DFT results

Ni6SiSb (P4/mmm, #123)
functional: r2SCAN
bulk modulus B0: 209 GPa

YInS3 (R-3, #148)
functional: r2SCAN
bulk modulus B0: 79 GPa